DFT results

Formula; Space group; Case; Functional; Remark; Result; experimental value
HgMg₂Se₅Zn₂; C2, monoclinic; temperature: 300; r2SCAN+rVV10; -; "largest eigenvalue of κ_lat (r2SCAN, phonon BTE, T = 300 K) 2.38 W/m-K; lattice contribution to the thermal conductivity at 300 K (directional average, single isotope per element, r2SCAN + BTE) 2.31 W/m-K; fractional four-phonon contribution to the inverse lifetime of heat-carrying phonons at 300 K from Boltzmann transport theory at the r2SCAN level 21.0 %; cutoff MFP giving half of the total lattice thermal conductivity at 300 K by the BTE with the r2SCAN meta-GGA 91.5 nm; aa component of the lattice thermal conductivity tensor at 300 K (BTE with r2SCAN force constants) 2.36 W/m-K; BTE-calculated b-direction phonon thermal conductivity κ_ph at 300 K in r2SCAN 2.20 W/m-K"; -
Be₄CdTe₅; I4̄, tetragonal; temperature: 300, mass of: Cd, mass: 9.0; Boltzmann equation in r2SCAN+rVV10, with Cd's mass set to 9; -; "wave-like tunneling fraction of the lattice thermal conductivity at 300 K from the Boltzmann transport equation in r2SCAN with the mass of one element altered 0.44 %; relative weight of four-phonon processes in the scattering of heat-conducting phonons at 300 K after changing the mass of one atomic species (r2SCAN Boltzmann transport) 9.1 %; Λ_50 at 300 K (phonon BTE, r2SCAN, mass of one element changed) 122.9 nm; κ_ph,a (300 K, r2SCAN BTE, modified mass for one atomic species) 24.10 W/m-K; b-axis lattice thermal conductivity at 300 K (BTE, r2SCAN) with the atomic mass of one element changed 24.10 W/m-K; c-axis lattice thermal conductivity at 300 K from the Boltzmann transport equation in r2SCAN with the atomic mass of one element altered 24.03 W/m-K"; -
CdCu₂S₃SiTe; Cm, monoclinic; -; strained cells' stresses (r2SCAN); -; longitudinal elastic stiffness given to AMSET 109 GPa; -
SiTe₄Zn₂; I4̄, tetragonal; -; HSEsol; without LO-TO splitting; highest phonon wavenumber at q = 0 (without LO–TO splitting) 386 cm-1; -
ZnAlON; Pmc21; -; r2SCANh; -; calculated E_gap 3.30 eV; -
BiCa₂In₅; Pbam, orthorhombic; -; r²SCAN; -; magnetic moment 0.00 Bohr magnetons per atom; -
TiGeO4; Cmmm; -; r2SCAN+U+rVV10; -; "a-axis lattice thermal conductivity κ_lat at 300 K (r2SCAN+U, phonon BTE) 19.05 W/m-K; lattice thermal conductivity along the b axis at 300 K (BTE, r2SCAN+U) 21.37 W/m-K; r²SCAN+U Boltzmann transport lattice thermal conductivity κ_lat along [001] at 300 K 33.74 W/m-K; relative weight of four-phonon processes in the scattering of heat-conducting phonons at 300 K (r2SCAN+U Boltzmann transport) 4.3 %; MFP above which phonons contribute half of κ_L at 300 K from the Boltzmann transport equation with r²SCAN+U 32.6 nm; r2SCAN+U BTE mean phonon thermal conductivity at 300 K neglecting phonon-isotope scattering 25.21 W/m-K"; -
CaO₄Tm₂; Fd3̄m, cubic; -; HSE06; -; "κ_lat (a axis, 300 K, HSE06 BTE) 14.74 W/m-K; lattice thermal conductivity κ_b at 300 K from HSE06 BTE calculations 14.74 W/m-K; component of the lattice thermal conductivity tensor along c at 300 K (DFT-HSE06, BTE) 14.74 W/m-K; thermal-conductivity-weighted median phonon mean free path at 300 K from HSE06 BTE calculations 167.4 nm; directionally averaged lattice thermal conductivity κ_L of the isotopically pure crystal at 300 K from the HSE06 phonon BTE 14.76 W/m-K; HSE06-BTE ratio of four-phonon to total scattering for heat-conducting modes at T = 300 K 3.4 %"; -
CuLaSTe; P2₁/c, monoclinic; -; r²SCAN; -; heat of formation -1.50 eV per atom; -
double perovskite MnNiO₆Y₂; -; -; derived from displacements and Berry phases for the dielectric response (r2SCAN+U); -; mean infrared-active phonon frequency 267 cm-1; -
beta-Ga2O3; C2/m; -; r²SCAN; -; "crystallographic density D_x 5.93 g cm⁻³; E_coh 4.93 eV per atom"; density = 5.94 g/cm³ (β), cohesive energy = 4.94 eV per atom (heats of formation)
AgZn2GaSe4; I-42m; -; DD-RSH-CAM with spin-orbit coupling; -; calculated E_gap 2.27 eV; -